DFT results

* rhombohedral ReW$_{4}$ (R$\bar{3}$m): DFT (PBEsol) formation energy from the elements 0.04 eV/atom
* chalcopyrite AlCuS$_{2}$: PBE+D3 (remark: doubtful: it includes the strain energy of another functional's geometry) formation energy from the elements -0.93 eV/atom
* rhombohedral MoZrNa$_{2}$O$_{6}$ (R3): DFT (PBE) formation energy from the elements -2.41 eV/atom
* cubic Sn$_{7}$Si (P$\bar{4}$3m): r²SCAN+rVV10 (remark: doubtful: it includes the strain energy of another functional's geometry) formation energy from the elements 0.06 eV/atom
* trigonal Si$_{3}$H (P$\bar{3}$m1), 2D sheet, 1 layer: WC (remark: doubtful: it includes the strain energy of another functional's geometry) formation energy from the elements 0.03 eV/atom
* Bi3SbSeTe5 (Cm), sheet, 1 layer: PBE+D3(BJ) formation energy from the elements -0.14 eV/atom
* monoclinic SnSiO$_{4}$ (C2): PBE+D3(BJ) formation energy from the elements -2.06 eV/atom
* monoclinic Hg$_{2}$Cd$_{2}$SeTe$_{3}$ (Cm): DFT (PBEsol) (remark: doubtful: it includes the strain energy of another functional's geometry) formation energy from the elements -0.28 eV/atom
* hexagonal PbTaS$_{2}$ (P6$_{3}$/mmc): PET-OMAD-S (machine-learned potential) formation energy from the elements -0.95 eV/atom
* monoclinic Ge$_{3}$SnSi$_{2}$N$_{8}$ (Pm): PET-OMat-S (machine-learned potential) formation energy from the elements -0.34 eV/atom
* orthorhombic Hf$_{3}$C$_{2}$N (Immm): SevenNet-0 (machine-learned potential) formation energy from the elements -1.31 eV/atom
* tetragonal NiCu (P4/mmm): DFT (PBEsol) formation energy from the elements 0.01 eV/atom